Relaxed structures from a DFT study of Sc on Zr's site next to Si on Zr's site in ZrO2 (P21/c)

They can include metastable forms, forms that only their symmetry keeps from distorting, and reference structures, such as a clean host or a free molecule. Many lattices were held, and may come from another functional. Learned potentials proposed many of the starting structures, and made any amorphous part.

A supercell with the defect (48 O, 1 Sc, 1 Si and 22 Zr atoms, charge -1), relaxed in r2SCAN:
72
Lattice="-6.0151 5.2249 5.2704 -6.0151 -5.2249 5.2704 3.43 0 10.5114" pbc="T T T"
O -3.258 1.085 3.478
Sc -1.685 -0.22 3.823
Zr -4.652 -2.85 4.168
Zr -4.666 2.432 4.222
O -2.963 -1.708 4.477
O -1.049 1.287 5.164
O -5.792 -1.269 5.441
O -0.585 -1.285 5.386
O -5.801 3.959 5.399
O -3.9 -3.525 6.08
O -3.898 1.717 6.069
Zr -2.202 -2.358 6.346
Zr -7.315 -2.383 6.411
Zr -2.163 2.831 6.379
Zr -5.121 0.248 6.797
Zr 0.095 0.209 6.753
O -3.418 -0.896 7.111
O -1.483 1.323 7.718
O -6.722 1.372 7.728
O -6.647 -3.858 7.769
O -6.222 -1.322 8.034
O -1.047 -1.335 7.968
O -6.296 3.899 7.985
O -4.331 -4.323 8.695
O -9.488 0.883 8.693
O -4.385 0.916 8.671
O 0.832 0.893 8.684
Zr -7.771 -0.209 9.018
Zr -2.617 -0.22 9.011
Zr 2.533 -0.227 8.956
Zr -5.53 -2.834 9.445
Zr -0.425 2.346 9.391
Zr -5.557 2.417 9.401
O -9.006 -1.64 9.806
O -3.903 -1.646 9.759
O -3.857 3.545 9.754
O -2.081 1.41 10.186
O -7.096 1.286 10.396
O -1.551 -1.335 10.522
O -6.646 -1.256 10.667
O -4.711 -3.526 11.314
O -4.734 1.686 11.299
O 0.292 1.677 11.391
Zr -2.997 -2.349 11.617
Zr -2.996 2.747 11.57
Zr -11.13 0.227 12.077
Zr -5.953 0.242 12.063
O -9.429 -0.927 12.405
O -4.284 -0.917 12.384
O 0.636 -0.727 12.368
O -4.232 4.272 12.365
Si -0.319 0.62 12.486
O -1.927 1.12 12.811
O -2.374 -3.98 13.002
O -7.538 1.343 13.034
O -7.069 -1.356 13.294
O -1.937 3.773 13.274
O -2.044 -1.501 13.365
O -5.15 0.936 13.929
Zr -3.498 -0.307 14.257
Zr -8.644 -0.225 14.273
Zr -6.444 2.437 14.677
O -4.712 3.538 15.027
O -4.716 -1.73 15.054
O -2.812 1.289 15.571
O -2.83 -3.952 15.66
O -7.958 1.246 15.659
O -7.493 -1.276 15.912
O -5.656 1.736 16.605
Zr -4.035 2.93 16.91
Zr -6.833 0.204 17.302
O -5.134 -0.935 17.651

A supercell with the defect (48 O, 1 Sc, 1 Si and 22 Zr atoms, charge -1), relaxed in HSE06:
72
Lattice="-6.0151 5.2249 5.2704 -6.0151 -5.2249 5.2704 3.43 0 10.5114" pbc="T T T"
O -3.233 1.125 3.464
Sc -1.694 -0.219 3.826
Zr -4.651 -2.856 4.17
Zr -4.664 2.436 4.225
O -2.979 -1.695 4.497
O -1.035 1.289 5.16
O -0.599 -1.288 5.391
O -5.812 3.956 5.405
O -5.805 -1.268 5.453
O -3.886 -3.548 6.059
O -3.887 1.7 6.05
Zr -2.207 -2.36 6.344
Zr -7.316 -2.377 6.415
Zr -2.169 2.834 6.379
Zr 0.094 0.207 6.755
Zr -5.115 0.252 6.801
O -3.429 -0.915 7.131
O -1.472 1.325 7.71
O -6.708 1.374 7.72
O -6.625 -3.85 7.758
O -6.236 -1.316 8.045
O -1.06 -1.333 7.97
O -6.31 3.899 7.99
O -4.317 -4.305 8.676
O -9.475 0.905 8.669
O -4.375 0.934 8.654
O 0.838 0.905 8.667
Zr -7.778 -0.21 9.019
Zr -2.625 -0.224 9.011
Zr 2.528 -0.231 8.95
Zr -5.525 -2.834 9.448
Zr -0.424 2.345 9.386
Zr -5.555 2.416 9.403
O -9.022 -1.616 9.828
O -3.924 -1.624 9.782
O -3.866 3.561 9.773
O -2.074 1.413 10.175
O -7.083 1.287 10.387
O -1.571 -1.358 10.508
O -6.662 -1.256 10.676
O -4.701 -3.546 11.296
O -4.724 1.671 11.281
O 0.305 1.677 11.374
Zr -3.008 -2.353 11.614
Zr -2.998 2.752 11.56
Zr -11.125 0.23 12.079
Zr -5.943 0.243 12.063
O -9.442 -0.947 12.427
O -4.294 -0.931 12.399
O 0.63 -0.719 12.382
O -4.246 4.259 12.38
Si -0.303 0.641 12.486
O -1.905 1.123 12.807
O -2.364 -3.994 12.992
O -7.524 1.341 13.026
O -7.083 -1.356 13.3
O -1.953 3.767 13.279
O -2.076 -1.523 13.379
O -5.141 0.944 13.913
Zr -3.508 -0.317 14.262
Zr -8.648 -0.227 14.272
Zr -6.441 2.435 14.675
O -4.72 3.55 15.042
O -4.726 -1.72 15.069
O -2.794 1.283 15.561
O -2.817 -3.953 15.653
O -7.941 1.24 15.65
O -7.503 -1.278 15.917
O -5.645 1.729 16.588
Zr -4.035 2.933 16.907
Zr -6.825 0.209 17.298
O -5.143 -0.947 17.669

A supercell with the defect (48 O, 1 Sc, 1 Si and 22 Zr atoms, charge -1), relaxed in PBEsol:
72
Lattice="-6.0151 5.2249 5.2704 -6.0151 -5.2249 5.2704 3.43 0 10.5114" pbc="T T T"
O -3.258 1.072 3.491
Sc -1.677 -0.229 3.826
Zr -4.653 -2.856 4.17
Zr -4.67 2.425 4.219
O -2.962 -1.711 4.48
O -1.045 1.286 5.167
O -5.795 -1.267 5.441
O -0.586 -1.285 5.388
O -5.804 3.959 5.396
O -3.898 -3.525 6.077
O -3.898 1.719 6.068
Zr -2.203 -2.35 6.346
Zr -7.311 -2.377 6.412
Zr -2.162 2.838 6.379
Zr 0.092 0.217 6.756
Zr -5.126 0.256 6.796
O -3.424 -0.897 7.114
O -1.483 1.326 7.719
O -6.721 1.373 7.73
O -6.643 -3.855 7.77
O -6.223 -1.322 8.035
O -1.053 -1.334 7.967
O -6.291 3.896 7.985
O -4.327 -4.321 8.691
O -9.485 0.884 8.689
O -4.383 0.916 8.669
O 0.833 0.894 8.68
Zr -7.77 -0.216 9.019
Zr -2.618 -0.225 9.009
Zr 2.535 -0.233 8.954
Zr -5.529 -2.839 9.446
Zr -0.432 2.341 9.392
Zr -5.562 2.408 9.4
O -9.007 -1.644 9.804
O -3.908 -1.642 9.766
O -3.859 3.545 9.752
O -2.083 1.406 10.188
O -7.094 1.284 10.398
O -1.553 -1.339 10.52
O -6.648 -1.255 10.668
O -4.707 -3.528 11.311
O -4.734 1.688 11.296
O 0.298 1.681 11.385
Zr -2.998 -2.346 11.619
Zr -2.998 2.759 11.566
Zr -11.132 0.233 12.077
Zr -5.954 0.25 12.064
O -9.43 -0.924 12.404
O -4.289 -0.919 12.388
O 0.656 -0.736 12.369
O -4.235 4.275 12.364
Si -0.321 0.613 12.486
O -1.934 1.139 12.82
O -2.371 -3.975 13.004
O -7.537 1.345 13.034
O -7.073 -1.357 13.294
O -1.94 3.778 13.274
O -2.045 -1.497 13.365
O -5.153 0.934 13.928
Zr -3.505 -0.314 14.26
Zr -8.643 -0.231 14.272
Zr -6.449 2.431 14.676
O -4.714 3.536 15.024
O -4.72 -1.732 15.058
O -2.811 1.285 15.574
O -2.825 -3.954 15.661
O -7.957 1.244 15.661
O -7.496 -1.275 15.91
O -5.652 1.735 16.6
Zr -4.028 2.934 16.906
Zr -6.832 0.212 17.302
O -5.135 -0.935 17.654

A supercell with the defect (48 O, 1 Sc, 1 Si and 22 Zr atoms, charge -1), relaxed in RPBE:
72
Lattice="-6.0151 5.2249 5.2704 -6.0151 -5.2249 5.2704 3.43 0 10.5114" pbc="T T T"
O -3.307 1.015 3.511
Sc -1.675 -0.228 3.818
Zr -4.651 -2.843 4.168
Zr -4.673 2.427 4.219
O -2.941 -1.735 4.456
O -1.061 1.285 5.167
O -5.782 -1.266 5.434
O -0.569 -1.282 5.384
O -5.788 3.965 5.392
O -3.915 -3.498 6.105
O -3.916 1.744 6.095
Zr -2.197 -2.355 6.347
Zr -7.318 -2.386 6.412
Zr -2.16 2.833 6.378
Zr 0.097 0.217 6.753
Zr -5.124 0.251 6.798
O -3.404 -0.872 7.086
O -1.493 1.325 7.723
O -6.736 1.369 7.735
O -6.668 -3.864 7.777
O -6.21 -1.329 8.029
O -1.037 -1.337 7.969
O -6.276 3.892 7.978
O -4.345 -4.342 8.715
O -9.505 0.857 8.721
O -4.397 0.894 8.695
O 0.823 0.879 8.703
Zr -7.766 -0.212 9.018
Zr -2.611 -0.22 9.011
Zr 2.538 -0.225 8.96
Zr -5.532 -2.838 9.447
Zr -0.428 2.341 9.395
Zr -5.561 2.412 9.401
O -3.88 -1.669 9.737
O -3.848 3.53 9.729
O -8.986 -1.676 9.774
O -2.087 1.403 10.196
O -7.107 1.282 10.405
O -1.526 -1.305 10.541
O -6.631 -1.253 10.663
O -4.72 -3.505 11.336
O -4.742 1.703 11.323
O 0.277 1.68 11.413
Zr -2.984 -2.336 11.619
Zr -2.994 2.753 11.573
Zr -11.132 0.232 12.075
Zr -5.956 0.245 12.068
O 0.653 -0.743 12.346
O -4.218 4.293 12.345
O -9.411 -0.9 12.376
O -4.271 -0.903 12.372
Si -0.351 0.584 12.486
O -1.967 1.131 12.816
O -2.382 -3.956 13.01
O -7.549 1.345 13.04
O -7.057 -1.358 13.291
O -1.925 3.78 13.271
O -1.998 -1.466 13.352
O -5.16 0.924 13.951
Zr -3.492 -0.304 14.258
Zr -8.641 -0.226 14.272
Zr -6.447 2.435 14.68
O -4.707 -1.745 15.038
O -4.699 3.52 15.005
O -2.828 1.291 15.58
O -2.841 -3.95 15.665
O -7.972 1.253 15.664
O -7.484 -1.269 15.908
O -5.667 1.747 16.626
Zr -4.028 2.927 16.906
Zr -6.838 0.209 17.307
O -5.126 -0.919 17.631
